formula	case	functional	remark	result
β-phase Si3N4(0001) at coverages of 6.0 NH2 nm⁻² and 6.0 NH nm⁻²	reaction N-H* + BF3 → N-BF2* + HF (first ligand exchange), 1.50 nm² surface cell	r2SCAN+rVV10	this method missed its lab check on barriers; a lower path may exist	intrinsic activation energy (adsorbed state to transition state) 1.62 eV; TS energy relative to isolated reactants 0.15 eV; Ea,rev (from adsorbed products) 0.43 eV
α-cristobalite SiO2(101) surface with a single-silanol density of 4.9 nm⁻²	reaction O-VOCl2* + NH3 → O-VOCl(NH2)* + HCl (co-reactant's ligand exchange; following O-H* + VOCl3 → O-VOCl2* + HCl; the grafted V is bonded to one O of the surface), surface cell area 1.63 nm²	HSE06-D3(BJ)//r2SCAN+rVV10	r2SCAN+rVV10 missed its lab check on barriers	ΔE‡ (from the adsorbed state) 1.13 eV; ETS relative to separated reactants 0.25 eV; activation energy of the reverse reaction starting from the adsorbed products 0.26 eV; maximum uphill energy along the full pathway through desorption, from any state to any later one 1.38 eV
bare α-Al2O3(0001)	ligand transfer O* + COF2 → O-COF* + F*, which hands F to a top Al atom (originally bonded to 3 O), 1.37 nm² cell	RPBE//r2SCAN+rVV10	not checked against measurements; a barrierless path may exist; a higher saddle may lie on the way; the saddle covers only a later part of the step	barrier height measured from the adsorbed state 0.21 eV; transition state energy with respect to the separated reactants -0.10 eV
H/Ge(001)-(2×1), H-covered everywhere but the reaction site	reaction Si2Cl6(g) → SiCl3* + SiCl3* (dissociative adsorption) at the two atoms of one dimer (bare Ge and bare Ge), surface cell area 2.56 nm²	rev-vdW-DF2//r2SCAN+rVV10	r2SCAN+rVV10 missed its lab check on barriers; a higher saddle may lie on the way; a lower path may exist; other bonds change too	activation barrier relative to an intermediate 1.80 eV; ETS relative to separated reactants 0.36 eV; Ea,rev 2.36 eV
otherwise H-covered Si(110)	reaction SiH3Cl(g) → SiH2Cl* + H* (dissociative adsorption) at two top atoms that face each other across a trough (bare Si and bare Si), 1.25 nm² cell	rev-vdW-DF2//r2SCAN+rVV10	r2SCAN+rVV10 missed its lab check on barriers	ΔE‡ (from the adsorbed state) 0.07 eV; ETS relative to separated reactants -0.18 eV; Ea,rev 2.23 eV; max(Ej − Ei) over all states i and later states j of the reaction path 0.07 eV
Si0.5Ge0.5(100)-(2×1), with one F on each dimer atom	etch step F(g) → F (on the site's own Ge), with the surface's Ge-F parted, and Si-F formed (the first reaction of F• near the Ge-Si back bond of (*Si)GeF3; once the site has reacted with 2 F2), at a site where one Ge atom starts bonded to F at 1.70, F at 1.74, F at 1.75, Si at 2.38 Å, 1.22 nm² cell	r2SCAN+rVV10	this method missed its lab check on barriers; another bond may react more easily; no saddle was found; one random arrangement of the alloy; semilocal DFT tends to lower or remove radicals' barriers	ΔE‡ relative to the initial state 0.00 eV
glassy AlF3	ligand transfer F* + Zn(C2H5)2 → C2H5* + ZnF(C2H5), which hands C2H5 to a top Al atom (originally bonded to 5 F), surface unit cell of 1.39 nm²	r2SCAN+rVV10	this method missed its lab check on barriers; a lower path may exist; one site of one small amorphous model; the barrier may be largely the molecule's release from another site; the saddle may be that of another motion	barrier height measured from the adsorbed state 1.07 eV; transition state energy with respect to the separated reactants 0.03 eV; Ea,rev (from the adsorbed products) 0.05 eV